First-principles data

1. amorphous ZrO2, reaction Zr-O + NH3 → Zr-NH2 + H-O of one molecule with one Zr-O bond, at one 2.18 Å bond picked for a low product, with the attacked Zr bonded to 6 O, and the leaving O to 4 Zr at angles of 100°, 103° and 106° to the bond, with the molecule beside it, before it reacts: r2SCAN+rVV10 (remark: a learned potential made the glass; other bonds change too) d(Zr–O) between the attacked and leaving atoms 2.12 Å, distance of the molecule's nitrogen atom from the attacked zirconium atom 2.37 Å, separation between the incoming molecule's N and the transferred H 1.02 Å, r(leaving O···transferred H) 4.17 Å
2. amorphous Zr2Al2O7 network, reaction Zr-O + H2O → Zr-OH + H-O of one molecule with one Zr-O bond, at one 1.97 Å bond picked for a low product, with the attacked Zr bonded to 6 O, and the leaving O to 3 Zr at angles of 104° and 146° to the bond, in the product: r2SCAN+rVV10 (remark: a learned potential made the glass; other bonds change too; the molecule splits at another bond first; the attacked bond doesn't fully break) d(Zr–O) between the attacked and leaving atoms 2.15 Å, distance of the molecule's oxygen atom from the attacked zirconium atom 2.22 Å, separation between the incoming molecule's O and the transferred H 2.39 Å, r(leaving O···transferred H) 0.99 Å